Calculated properties

Formula  Symmetry  Case  Theory  Remark  Result
oxygen interstitial (O_i) in low-density amorphous InGaZnO4, density 5.24 g/cc  -  at a site where it relaxes in charge state 0 to a peroxide ion, with O–In bonds of 2.15 and 2.43 Å on one O and 2.15 and 2.23 Å on the other  HISS  a learned potential made the glass; not checked against measurements, and a related check on crystals missed; a single hole may be bound too weakly; one site in one model; includes a lasting rearrangement of the glass  effective correlation energy U -1.18 eV
diamond cubic Si  -  antimony on a lattice site paired with carbon on a lattice site (Sb_Si–C_Si), charge -1, Cs but nearly C3v symmetry, local vibrational mode: the highest of 2  RPBE at r2SCAN's lattice  -  harmonic wavenumber (64-site cell, one k-point) 763 cm-1
a Si dangling bond (backed by two Si and one O) near the interface of HfO2/SiO2 on Si(001)  -  0.5 Å into the Si from interface 4, the lower (001) face of Si against SiO2, total charge 0, reaction: among the atoms of Si-H + HF, a step that breaks Si-H, O-H and Hf-F and forms Si-F, Hf-H and H-H  hybrid DFT (HSE06)  one path at one site in one model; not checked against measurements  energy of the final state relative to the neutral passivated site alone and HF in the gas -1.30 eV; reaction energy from separated reactants to separated products -1.17 eV
amorphous Ga-Zn oxide (Ga:Zn = 1:1)  -  Zn atom (with a share of the trapped electrons; neighbours O at 2.00, 2.01 and 2.06 Å; nearest metal Ga at 2.56 Å; 1.79 Å from the defect) at an O vacancy (charge 0; the missing O was bonded to 1 Ga and 3 Zn; nearest metals Zn at 1.5 Å, Ga at 1.7 Å, Zn at 1.8 Å, Zn at 2.5 Å and Ga at 3.3 Å)  HSE06 on r2SCAN geometries  such values missed their lab check; a learned potential made the glass; the sign means little, as η is near 1  quadrupole coupling C_Q of ⁶⁷Zn 16.3 MHz; field-gradient asymmetry η 0.99
gas-phase dissociative electron attachment e⁻ + P(NMe2) → P + NMe2⁻  -  -  PBE0-D3(BJ)//ωB97X-D3(BJ)  not checked against measurements  thermochemical threshold energy at 0 K 2.41 eV
wurtzite GaN  P63mc  Ru on Ga's site, net spin 3 μB at charge 0 and 4 μB at charge -1, in a metastable form at charge 0  HISS  a lower electronic state was found; the spin is unsure; from an extrapolated curve; such barriers missed their lab check, and real ones can be far lower  classical capture barrier from the configuration-coordinate curves (hole capture at charge -1) 1.20 eV
the reactant complex of the gas-phase oxidative addition Rh(C2H4)Cp + H2O → RhH(C2H4)Cp(OH)  -  singlet  PBE0-D3(BJ)//ωB97X-D3(BJ)  not checked against measurements  enthalpy at 298 K relative to the separated reactants -56.2 kJ/mol
Se-doped GaN (P63mc, 2.08% of N sites substituted, 9.2×10²⁰ cm⁻³)  -  periodically repeated neutral dopants, lattice constants fixed at the undoped r2SCAN values, no SOC  LAK on r2SCAN geometries  the same calculation in HSE06 missed its lab check  calculated change in the band gap (undoped host with as many electrons in jellium) -0.016 eV; rise of the absorption edge (undoped host with as many electrons in jellium) 1.277 eV; optical effective mass (undoped host with as many electrons in jellium) 0.419 m_e; unscreened plasma energy (undoped host with as many electrons in jellium) 1.74 eV
gas-phase dissociation NiF(dmap) → NiF + dmap  -  dmap: 1-dimethylamino-2-propoxo  PBE0-D3(BJ)//ωB97X-D3(BJ)  not checked against measurements  bond dissociation energy at 0 K 4.54 eV
ordered Ga0.125Al0.875N  No. 8  substitutional magnesium on the aluminum site (Mg_Al), atomically ordered alloy, substitution at the 2a Wyckoff site, 4 neighbouring N atoms, average site–N distance 1.90 Å  hybrid DFT (HSE06)  the host's gap may be too narrow; not checked against measurements  transition level above valence band (0/-1) 0.61 eV; transition level below conduction band (0/-1) 4.62 eV
AlN(10-10) passivated with one NH2 group on every outermost Al and one H atom on every outermost N  -  band of the rock of NH2 bonded to Al (mixed with the Al-N stretch of NH2 bonded to Al; motion of the slab's own bonds; 7 modes per cell) at the reacting site before the step N-H* + HfCl4 → N-HfCl3* + HCl, simulation cell of 0.9 nm²  r2SCAN+rVV10  -  harmonic wavenumber (intensity-weighted mean) 732 cm-1; harmonic wavenumber with D in place of H 574 cm-1
gas-phase dissociative electron attachment e⁻ + LaCl2(OMe) → LaCl2⁻ + OCH3  -  -  r2SCAN-D4//ωB97X-D3(BJ)  not checked against measurements  thermochemical threshold energy at 0 K 3.55 eV
amorphous InGaZnO_x (In/Ga/Zn molar ratio 2/1/2)  -  O atom (bonded to 1 Ga and 2 Zn; 4.00 Å from the defect) at an O vacancy (charge +2; the missing O was bonded to 3 In; nearest metals In at 2.2 Å, In at 2.9 Å, In at 3.0 Å, Zn at 3.1 Å and Ga at 3.6 Å)  LAK on r2SCAN geometries  such values missed their lab check; a learned potential made the glass  quadrupole coupling C_Q of ¹⁷O 4.55 MHz
homogeneous gas-phase protolytic reaction between Ga(C2H5)3 and HCl producing Ga(C2H5)2Cl and C2H6  -  -  PW6B95-D3(BJ)//ωB97X-D3(BJ)  the same calculation in ωB97M-V missed its lab check on activation energies  activation enthalpy at 298 K (from separated reactants, singlet path) 6.4 kJ/mol
one Zn atom on freestanding graphene containing a 55-77 Stone-Wales defect  -  at the highest point of the minimum-energy path through the sheet  r2SCAN+rVV10  -  distance from the sheet's mid-plane 1.27 Å; Bader charge of Zn 0.85 e; Hirshfeld moment of Zn 0.00 μB; net spin moment 0 μB; shortest Zn-C distance 1.90 Å; deformation energy of the sheet 7.13 eV
single layer of SnS-type GeSe  -  armchair-direction strain of +4%, laterally clamped, geometry optimization from a polar state  DFT (r2SCAN)  not checked against measurements  2D stress along the armchair axis (positive if tensile) 0.51 N/m; 2D stress along the zigzag axis (positive if tensile) 0.59 N/m